hexagonal AcTe (actinium telluride) (P63/mmc); r²SCAN, from the optical spectrum; intraband plasma frequency: 2.50 eV